Sc5Co2Au in Fmmm, Li on the Au site, 1 of 4 replaced by hybrid DFT (HSE06) → ΔE_sub 2.28 eV
Nb3WSe8, neutral antisite W on the Nb sublattice (site 3 of 3) in a sheet, 36 atoms/cell by DFT (r2SCAN) → electronic DOS in a window of about ±0.4 eV centered on the Fermi energy 0.479 states/eV per atom
NaBH3(010) in P-1, 12.7 Å slab by PET-OMAD-S (machine-learned potential) → surface energy per unit area 0.23 J/m²
Ru2CoNi2Al5 in P4mm, (110) surface, 4.2 Å film by DFT-PBEsol → electronic DOS in a window of about ±0.2 eV centered on the Fermi energy 1.052 states/eV per atom